Calculated properties

Crystal; Space group; Case; Method; Remark; Result
K2AgSb; Cmcm; Se on the Sb site, 12.5% Se doping; LDA; doubtful; "total magnetic moment per cell 0.000 μB; maximum local spin moment 0.000 μB"
NaUO4; R-3m; neutral O vacancy (4-fold site), 24 atoms per supercell; PBEsol; -; "total magnetic moment per cell 1.976 μB; maximum local spin moment 0.242 μB"
rhombohedral BiAlO3; R3c; Pt substituting for Al, 1 in 8; PBEsol; -; "total magnetic moment per cell 1 μB; maximum local spin moment 0.527 μB"
trigonal silver fulminate (AgNCO); R-3; Gd substituting for Ag, 8.33% Gd; PBEsol; -; "total magnetic moment per cell 7 μB; maximum local spin moment 6.776 μB"
BiAlF6; R-3; neutral Al vacancy, 32 atoms per supercell; r2SCAN+D3(BJ)-ATM; -; "total magnetic moment per cell 3 μB; maximum local spin moment 0.294 μB"
NaBeSb; P63/mmc; Si on the Sb site, substitution level 1/8; HSEsol; doubtful; "total magnetic moment per cell 0.000 μB; maximum local spin moment 0.000 μB"
In4AlP4Sb; Cm; neutral In vacancy (site 1 of 4), 30 atoms per supercell; PBE0; doubtful; total magnetic moment per cell 1 μB
Y6IrO12; R-3; neutral O vacancy (next to 4 Y), 38-atom cell; r2SCAN+rVV10; -; "total magnetic moment per cell 4 μB; maximum local spin moment 1.034 μB"
zinc silicate-II; -; H on the O site, substitution level 1/16; r2SCAN; -; "total magnetic moment per cell 1 μB; maximum local spin moment 0.076 μB"
V2NbMoS8; Imm2; Hf substituting for V, 1 in 4; HSE06+D3(BJ); -; "total magnetic moment per cell 3.002 μB; maximum local spin moment 1.113 μB"
AgAlTe2; I-42d; Gd substituting for Ag, 1 in 10; mBEEF; doubtful; "total magnetic moment per cell 8.75 μB; maximum local spin moment 7.325 μB"
CdZnTe2; P1; Mn substituting for Zn (site 3 of 4), 1 in 8; WC; -; "total magnetic moment per cell 4.999 μB; maximum local spin moment 4.170 μB"